Task: estimate the HSE12 result for Nb2Co3Cu intermetallic in R-3m.
Answer: calculated energy gap 0.00 eV